Compound; Space group; System; Functional; Remark; γ (relative to bulk and molecular H2) [J/m^2]
germanium-III; -; (001) surface, 8.8 Å film, hydrogen-capped; r2SCAN; doubtful: it includes the strain energy of another functional's geometry; 0.442
Ge1 Si1; Pnma; (001) surface, 10.3 Å film, hydrogen-capped; MACE-MPA-0 (machine-learned potential); -; 0.120
elemental silicon; -; (001) surface, 15.0 Å film, hydrogen-capped; PBE; -; 0.471
3C-SiC; F-43m; (110) surface, 4.6 Å film, hydrogen-capped; rSCAN; doubtful: it includes the strain energy of another functional's geometry; -0.117